Simulation summary

We ran r²SCAN+rVV10 on BaThPb2 [Fm-3m] and found that its volume is 34 Å³ per atom.
We ran r²SCAN+rVV10 on AgCrS2 [Fd-3m, #227] and found that its energy of formation is -0.7 eV per atom.
When NaLiSi3O7 [C2221, #20] is calculated with a learned potential, on a structure that the potential relaxed and DFT didn't, the volume by a learned potential, on a structure that it relaxed and DFT didn't is 12.33 Å³ per atom, the formation energy by a learned potential, on a structure that it relaxed and DFT didn't is -2.948 eV per atom and the energy above rivals by a learned potential, on a structure that it relaxed and DFT didn't is 43 meV per atom.
We ran r²SCAN+rVV10 on Ce(HPO3)2 [P-3m1, #164] and found that its energy of formation is -2.3 eV per atom.
When CaZn2As2 [P-3m1, #164] is calculated with HSEsol, the calculated band gap is 1.2 eV.
When CrCoSiP [P21, #4] (no spin) is calculated with DFT-r2SCAN, the density is 6.30 g/cm³, the cohesive energy is 4.35 eV/atom and the states at Fermi level is 0.35 per eV per atom.
We ran DFT-PBE on Os4PbB4 [P42/n, #86] and found that its net moment is 0.0 μB per atom.
We ran DFT-r2SCAN on Sc2Pt3Zn [Cmmm] and found that its net moment is 0.0 μB per atom.